With PET-OMAD-S+D3(BJ) (machine-learned potential), we obtain for V(Se)^{0} in chalcopyrite CuGaSe2 (32-site supercell, all Δμ = 0 relative to the elemental phases) a formation energy of 2.63 eV.

With DFT-PBEsol, we obtain for F(O) (site 2 of 6) in trigonal magnesium zinc oxide MgZn5O6 (No. 156) (1 in every 18 substituted) an energy of substitution of 0.28 eV.

Calculations on the (100) surface of anhydrite (CaSO4) (Cmcm) (10.5 Å film) with DFT-r2SCAN yield an electron affinity χ of 1.33 eV.

Calculations on FePd (R-3m) with SevenNet-l3i5 (machine-learned potential) yield an atomic volume of 14.1 A^3/atom.

Calculations on HfTiAg (I4mm) with DFT-PBEsol yield a Debye temperature ΘD from the average sound velocity of 287.9 K.

Calculations on monoclinic ordered In0.8Ga0.2As0.4Sb0.6 (No. 8) with DFT-r2SCAN yield an atomic volume of 31.1 A^3/atom.

With DFT-r2SCAN, we obtain for the (010) facet of orthorhombic AgInS2 (t_film = 4.1 Å) an average distance from each atom to its closest neighbor of 2.406 angstrom, a slab thickness between the outermost nuclei of 3.078 angstrom and a shortest interatomic distance of 2.385 angstrom.

Calculations on a neutral Al-on-Hf antisite (14-fold site) in Hf3Zr3Al2N2 (Amm2) (30-atom cell) with DFT-PBE yield a mean density of states in a window of roughly ±0.4 eV centred on EF of 0.539 states/eV per atom.

With rev-vdW-DF2, we obtain for As substituting for Te (site 3 of 3) in Mo2SeTe3 (P3m1) (8.33% As) a unit-cell parameter a of 3.477 angstrom, a lattice parameter c of 13.43 angstrom, a ⟨dNN⟩ (dopant site, 3-fold coordination) of 2.530 angstrom and a relative change in volume per atom of -2.566 %.

With DFT-PBE, we obtain for Ta4C5 (I4/m) an atomic volume of 12.1 A^3/atom.

With DFT-PBE, we obtain for orthorhombic hafnium zirconium niobium oxide Hf2ZrNbO8 (No. 38) (remark: doubtful) a mean density of states in a window of roughly ±0.4 eV centred on EF of 0.303 states/eV per atom.

Calculations on the (100) facet of orthorhombic ordered PtGe0.5Si0.5 (No. 31) (t_film = 3.6 Å) with DFT-PBE yield an E_vac − EF of 4.87 eV.

Calculations on Ca3SnTa4O14 (R-3m) with SCAN yield a calculated energy gap of 1.44 eV.

With DFT-PBE, we obtain for V(I)^{0} (next to 3 Mg) in a sheet of calcium magnesium iodide CaMg2I6 (27-atom host supercell) (remark: doubtful: a missing or small moment may come from starting with too little spin, or none) an E_vac − EF of 3.39 eV.

With DFT-r2SCAN, we obtain for the (100) facet of C11b NbSi2 (No. 139) (t_film = 8.2 Å) a mean density of states in a window of roughly ±0.2 eV centred on EF of 0.473 states/eV per atom.

With DFT-PBE, we obtain for the (11-20) surface of InAlAsSb (P3m1) (4.3 Å film) an ionization potential of 5.12 eV.

With DFT-PBEsol, we obtain for a nanosheet of HfSnSeS3 (remark: doubtful: it includes the strain energy of another functional's geometry) a mixing enthalpy ΔH_mix with respect to Sn2SeS3 and Hf2SeS3 in the same 2D structure of 69.75 meV/atom.

Calculations on orthorhombic ordered Hf0.5Zr0.5N (No. 59) with DFT-PBEsol yield a mean density of states in a window of roughly ±0.2 eV centred on EF of 0.259 states/eV per atom, a shear modulus (VRH average) of 166.3 GPa, an E_Hill of 414.9 GPa, a Poisson's ratio (Voigt–Reuss–Hill average) of 0.247, an isotropic aggregate VP of 6.812 km/s and a transverse acoustic velocity vT in polycrystalline form of 3.948 km/s.

Calculations on tetragonal ordered SnCd0.5Zn0.5O2 (No. 123) with MACE-MPA-0 (machine-learned potential) yield an E_form of -0.97 eV per atom.

With MACE-MPA-0 (machine-learned potential), we obtain for tetragonal In2AsBr3 (No. 123) an atomic volume of 30.3 A^3/atom.

Calculations on the (11-20) facet of rhombohedral ordered In0.4Al0.6P0.8As0.2 (No. 160) (t_film = 8.0 Å) with DFT-PBEsol yield an electron affinity χ of 4.22 eV.

With DFT (LDA), we obtain for C substituting for N (next to 3 V and 3 Zr) in Zr2VN3 (P-3m1) (1 in 12) (remark: doubtful: it includes the strain energy of another functional's geometry) an energy of substitution of 1.95 eV.

With DFT-PBE, we obtain for V(Nb)^{0} in tetragonal ordered Ba0.5Sr0.5NbO3 (No. 123) (30-atom host supercell) a mean density of states in a window of roughly ±0.4 eV centred on EF of 0.106 states/eV per atom.

With DFT-PBEsol, we obtain for the (100) facet of monoclinic Nb5V2 intermetallic (No. 12) (t_film = 4.6 Å) a surface energy σ of 2.50 J/m^2.